First-principles data

Cs2HgF4 (I4/mmm) by DFT (r2SCAN) => phonon free energy Fph(50 K) 23 meV atom⁻¹, phonon free energy Fph(100 K) 15 meV atom⁻¹, phonon free energy Fph(200 K) -13 meV atom⁻¹, phonon free energy Fph(298 K) -53 meV atom⁻¹, phonon free energy Fph(600 K) -218 meV atom⁻¹, phonon free energy Fph(1000 K) -496 meV atom⁻¹
ZnIn2Te3S (P1) by r²SCAN and r²SCAN+rVV10 (remark: signs depend on the cell's orientation) => electronic EO coefficient r63^el -4.50 pm/V, electronic EO coefficient r52^el -4.54 pm/V, electronic EO coefficient r41^el -4.54 pm/V, electronic EO coefficient r53^el 0.60 pm/V, electronic EO coefficient r13^el 0.43 pm/V, electronic EO coefficient r31^el 0.78 pm/V